Calculations on the band of the rock of CH3 bonded to Si (the highest in wavenumber of 3 such; 3 modes per cell) at the reacting site after the step N-H* + SiMe3Cl → N-SiMe3* + HCl on β-Si3N4(0001) with 6.0 NH2 and 6.0 NH per nm² (1.5 nm² cell) with r2SCAN+rVV10 (remark: the product may have lower forms) yield a contribution of the assigned motion to the band of 69 %.
Calculations on the band of the wag of GeH2 bonded to two Si (mixed with the twist of GeH2 bonded to two Si; one mode per cell) at the reacting site before the step Cl* + H* → HCl(g) (with one atom from each of two neighbouring top atoms that aren't dimerised (GeH-Cl and GeH-H); each site atom also has an outer H) on Si(001)-2×1 with all other surface sites capped by H (simulation cell of 2.4 nm²) with r2SCAN+rVV10 yield a contribution of the assigned motion to the band of 72 %.
Calculations on the band of the rock of NH2 bonded to Al (3 modes per cell) at the reacting site after the step N-H* + MoO2Cl2 → N-MoO2Cl* + HCl on AlN(10-10) slab with a single H adsorbed on every top-layer N and a single NH2 on every top-layer Al (simulation cell of 0.9 nm²) with r2SCAN+rVV10 (remark: the product may have lower forms; less sure, as it couples to atoms that were held) yield a contribution of the assigned motion to the band of 76 %.
With r2SCAN+rVV10, we obtain for the band of the rock of CH3 bonded to C (the 2nd highest in wavenumber of 4 such; 4 modes per cell) at the reacting site after the step O-H* + Mo(NtBu)2(NMe2)2 → O-Mo(NtBu)2(NMe2)* + HNMe2 on α-cristobalite SiO2(101) with 4.9 single silanols per nm² (1.6 nm² cell) (remark: the product may have lower forms) a contribution of the assigned motion to the band of 77 %.